Crystal & System & Theory & Remark & Result \\
\hline
a-HfO$_2$ (6.7 F/nm²) & C atom (bonded to 3 H and O) of intact adsorbed MeOH, adsorbed at an areal density of 0.84/nm² & r²SCAN ΔSCF on r²SCAN+rVV10 geometries & not checked against measurements; one small patch, and a learned potential made the glass; the surface is metastable, as it has a lower form; a bond of the surface opens & BE(C 1s) − BE(1s of C bonded to 3 H and O in gaseous MeOH) 0.17 eV; initial-state part of the C 1s shift (relative to C bonded to 3 H and O in gaseous MeOH) 1.34 eV; final-state (screening) part of the C 1s shift (relative to C bonded to 3 H and O in gaseous MeOH) -1.17 eV \\
α-cristobalite SiO$_2$(101) containing 4.9 Si–H bonds per nm² & C atom (in C2H5O2; bonded to H, 2 O and C) of reacted acetic acid (turned into C2H5O2 (with H from the slab, on Si)), adsorbed at an areal density of 0.61/nm² & r²SCAN ΔSCF on r²SCAN+rVV10 geometries & not checked against measurements; other products may be lower & C 1s BE shift (reference: C attached to C and 2 O in AcOH vapor) -1.69 eV; C 1s chemical shift in the initial-state approximation, referenced to carbon bonded to 2 O and one C in the free AcOH molecule -0.42 eV; ΔBE_final-state(C 1s) vs. C bonded to 2 O and C in AcOH(g) -1.27 eV \\
bare W(110) slab & C atom (in C5H4; bonded to 2 C, and to 2 W of the surface) of the adsorbed product of the step C5H5* → C5H4* + H* (earlier: Cp is adsorbed alone), adsorbed at an areal density of 0.88/nm² & PBEsol ΔSCF on r²SCAN+rVV10 geometries & not checked against measurements; the product may have lower forms & core-level C 1s binding-energy shift (relative to C bonded to H and 2 C in gaseous CpH, C-C 1.35 to 1.46 Å, after adding the adsorbate-free surface's work function) -1.27 eV \\
GaAs(110), with one OH on each top Ga and one H on each top As & C atom (in C2H6Al; bonded to 3 H and Al; one of 2 alike) of the adsorbed product of the step O-H* + AlMe3 → O-AlMe2* + CH4, coverage 0.74 per nm² & PBEsol ΔSCF on r²SCAN+rVV10 geometries & not checked against measurements; the surface is metastable, as it has a lower form; the product may have lower forms & C 1s BE shift from the vapor-phase AlMe3 value for C with bonds to 3 H and Al -1.95 eV \\
bare, unpassivated (10$\bar{1}$0) AlN & C atom (in C9H24HfN3; bonded to 3 H and C; one of 3 alike) of reacted Hf(NEtMe)4 (split into C9H24HfN3 (on Al and N) and C3H8N (on Al)), adsorbed at an areal density of 0.59/nm² & PBEsol ΔSCF on r²SCAN+rVV10 geometries & not checked against measurements; other products may be lower & BE(C 1s) − BE(C 1s of C bonded to 3 H and one C in Hf(NEtMe)4 gas) 0.01 eV \\
Ru(0001), with a quarter layer of O in hcp hollows (2×2) & C atom (in C8H20N2Si; bonded to 3 C and N; C-C 1.52 to 1.53 Å, C-N 1.52 Å) of reacted SiH2(NHtBu)2 (split into C8H20N2Si (on O and Ru) and 2 × H (on Ru)), coverage 0.57 per nm² & PBEsol ΔSCF on r²SCAN+rVV10 geometries & not checked against measurements; other products may be lower & core-level C 1s binding-energy shift (relative to C bonded to N and 3 C in gaseous SiH2(NHtBu)2, after adding the adsorbate-free surface's work function) -0.25 eV \\
bare bixbyite In2O3(111) & C atom (bonded to 3 H and C; 1.5 Å above the adsorbate-free surface's top heavy atom) of intact adsorbed Hf(NEtMe)4, coverage 0.56 per nm² & r²SCAN ΔSCF on r²SCAN+rVV10 geometries & not checked against measurements & BE(C 1s) − BE(C 1s of C bonded to 3 H and one C in Hf(NEtMe)4 gas) 0.35 eV; initial-state term of the C 1s core-level shift versus C with 3 H and C neighbours in Hf(NEtMe)4 vapour 1.68 eV; ΔBE_final(C 1s) vs. gas-phase TEMAHf, C with 3 H and C neighbours -1.33 eV \\
hydroxylated monoclinic ZrO2(001), with 7.5 bridging OH per nm² & C atom (in CH3AlCl; bonded to 3 H and Al) of the adsorbed product of the step O-H* + AlMe2Cl → O-AlMeCl* + CH4, coverage 0.93 per nm² & r²SCAN ΔSCF on r²SCAN+rVV10 geometries & not checked against measurements; the product may have lower forms & C 1s binding energy shift relative to C bonded to 3 H and Al in gas-phase AlMe2Cl -1.96 eV; initial-state part of the C 1s binding-energy shift relative to C bonded to 3 H and Al in gas-phase AlMe2Cl -0.96 eV; final-state relaxation contribution to the C 1s BE shift with respect to the C atom bonded to 3 H and Al in the gas-phase dimethylaluminum chloride molecule -1.00 eV \\
SiO$_2$ on the polar planes of SiC (4H polytype, model 4) & C atom (bonded to 1 H at 1.08 Å, 1 C at 1.55 Å and 2 Si at 1.85 to 1.93 Å; 1.2 Å from the defect's centre; 1.5 Å into the 4H-SiC from the interface at the Si face (0001) of 4H-SiC) at a regular C-C bond with added 2 F (charge 0; 0.4 Å into the 4H-SiC from the interface at the Si face (0001) of 4H-SiC) in a stack & r²SCAN ΔSCF on HSE06 geometries & atoms' shifts narrowly missed their lab check; one small model of the interface; a bond of the stack has broken; the named bond stays whole, and another breaks & C 1s chemical shift relative to the same atom in the absence of the defect -0.26 eV \\